Calculated properties

At the PBE+D3(BJ) level, ordered MoSe1.5Te0.5 [P-6m2] (P3m1 order with 15% unlike pairs) shows an energy relative to the P3m1 order with 6% unlike pairs of 1.092 meV/atom.